- aqueous species Zr(H₃SiO₄)(OH)₄(H₂O)⁻, octahedral, singlet, ligand bound by 1 O, protonated at O ×3; ligand, in any protonation state: silicate: B3LYP-D4/C-PCM with 12 explicit outer waters mean zirconium–ligand oxygen bond length 2.085 angstrom, ⟨r(Zr–O_OH)⟩ 2.084 angstrom, mean bond length ⟨Zr–O_w⟩ 2.393 angstrom, n_HB donated to outer-shell waters 7, number of hydrogen bonds accepted from outer-sphere water molecules 7